Calculations on gaseous [TaF5]2 (name: tantalum pentafluoride dimer) with r²SCAN-D4//ωB97X-D3(BJ) (remark: not checked against measurements) yield a vertical ionisation energy (VIE) of 13.49 eV, a first adiabatic ionization energy of 12.63 eV, a vertical electron affinity EA_v of 1.50 eV, an adiabatic EA of 1.73 eV and a vertical electron detachment energy of the anion of 2.86 eV.